| Crystal | Space group | Case | Theory | Refractive index n at 589 nm (below the direct band gap) | Refractive-index anisotropy Δn at 589 nm (when below the direct energy gap) |
|---|---|---|---|---|---|
| ScInS3 | Cmc21 | gap: HSE06, wavelength: 589, thickness: 500 | r2SCAN with independent particles and HSE06's gap, at 589 nm | 2.59 | 0.260 |
| CaMg2N2 | P-3m1 | gap: HSE06, wavelength: 589, thickness: 500 | r2SCAN with independent particles and HSE06's gap, at 589 nm | 2.31 | 0.098 |
| Ag2Zn2Mo3O12 | P1 | gap: HSE06, wavelength: 589, thickness: 500 | r2SCAN+U with independent particles and HSE06's gap, at 589 nm | 2.14 | 0.039 |
| Li3UO4 | I4/mmm | gap: HSE06, wavelength: 589, thickness: 500 | r2SCAN with independent particles and HSE06's gap, at 589 nm | 1.93 | 0.103 |
| pyrochlore indium digermanate | - | gap: HSE06, wavelength: 589, thickness: 500 | r2SCAN with independent particles and HSE06's gap, at 589 nm | 2.02 | 0.000 |